Within r²SCAN, the (131) face of SmCoSi2 (Cmcm, no. 63) (NM calculation) is found to have a surface energy σ of 1.47 J/m².

Within r²SCAN, the (210) face of YPaOs (Pnma, no. 62) is found to have a surface energy σ of 1.36 J/m².

Within r²SCAN, the (001) face of Ag2NbSbO6 (C2/m, no. 12) is found to have a surface energy σ of 0.63 J/m².

Within r²SCAN+rVV10, the (001) face of Mn(SCN)2 (C2/m, no. 12) is found to have a surface energy σ of 0.12 J/m².

The (111) face of Mo6Co5Si7 (Cmcm, no. 63) (NM calculation) was studied in r²SCAN, where its surface energy σ equals 2.47 J/m².

Within r²SCAN+rVV10, the (0001) face of 2H-NbS2 (P6_3/mmc, no. 194) is found to have a surface energy σ of 0.19 J/m².

Within r²SCAN+rVV10, the (0001) surface of Fr2Te (P63/mmc) (remark: perhaps lowered by a distortion) is found to have a surface energy σ of 0.26 J/m².

The (101) face of VCrGaN (Pnma, no. 62) was studied in r²SCAN, where its surface energy σ equals 1.60 J/m².

The (210) surface of LiCdBi (Pnma) was studied in r²SCAN+rVV10, where its surface energy σ equals 0.45 J/m².

Within r²SCAN+rVV10, the (01-15) face of CaAc2AgAs3 (R3m, no. 160) is found to have a surface energy σ of 0.73 J/m².

Within r²SCAN, the (11-20) face of Fe3RhGe4 (R3, no. 146) is found to have a surface energy σ of 1.11 J/m².

Within r²SCAN, the (101) surface of NbO(PO4) (Pnma) is found to have a surface energy σ of 0.66 J/m².

Within r²SCAN, the (201) face of Pt2In3Al (Ibam, no. 72) is found to have a surface energy σ of 1.03 J/m².

The (01-11) face of AgInSe2 (P3m1, no. 156) was studied in r²SCAN+rVV10, where its surface energy σ equals 0.38 J/m².

The (110) face of Mg4Si2O7(NH2)(OH) (Cm, no. 8) was studied in r²SCAN+rVV10, where its surface energy σ equals 0.72 J/m².

The (103) face of Li9Be2As2O2Cl3 (I4/mmm, no. 139) was studied in r²SCAN, where its surface energy σ equals 0.56 J/m².